DFT results

aqueous Ge-Si scission with NH₂O⁻ as the etching species (GeH₂(OH)-SiH₃ cluster for SiGe), 3 further explicit waters, etchant at 1 mol/L, associative path / PBE0-D3(BJ)/SMD//B3LYP-D4 (remark: this method missed its lab check; ωB97M-V's barriers for Ge and SiGe are far above those from measured etch rates) / largest free energy barrier at 25 °C measured from the reactants or any preceding minimum: 85.6 kJ/mol / log10 of the Eyring rate constant per bond (s⁻¹) at 25 °C and 1 M etchant: -2.2